First-principles data

When the reaction Mo(PhEt)(PhEt·H)* + H2 → MoH(PhEt)* + PhEt·H2 on amorphous SiO2 with 4.1 OH per nm², carrying the product of O-H* + Mo(PhEt)2 → O-Mo(PhEt)(PhEt·H)* (in-plane cell area 1.45 nm²) is calculated with r2SCAN+rVV10 (remark: not checked against measurements; a lower path may exist; one patch of a glass that a learned potential made; the precursor's own reaction is doubtful; the slab has a lower form), the barrier height measured from the adsorbed state is 0.87 eV and the E$_{TS}$ relative to the separated reactants is 0.79 eV. When the reaction Ge2H6(g) → Ge2H5* + H* (dissociative adsorption) at the two atoms of one dimer (bare Si and bare Si) on Cl-terminated Si(001)-2×1 (except at the reaction site) (A$_{cell}$ = 2.36 nm²) is calculated with rev-vdW-DF2//r2SCAN+rVV10 (remark: r2SCAN+rVV10 missed its lab check on barriers), the intrinsic activation energy (adsorbed state to transition state) is 0.30 eV, the TS energy relative to isolated reactants is -0.49 eV and the activation energy of the backward reaction is 2.05 eV.